DFT results

We ran HSE06 on r2SCAN geometries on an In atom (bonded to 6 O; 3.02 Å from the defect) at interstitial H (charge -1; as a hydroxyl; nearest metals Zn at 2.4 Å, Zn at 2.5 Å, Zn at 2.6 Å, In at 2.6 Å and Ga at 2.8 Å) in non-crystalline InGaZnO4 (remark: such values missed their lab check, which had only other elements; a learned potential made the glass; it may ionize in a larger cell; metals trap two of the electrons, and in HSE06 such forms are almost never as stable as charge +1) and found that its indium-115 quadrupolar coupling C_Q is -214 MHz.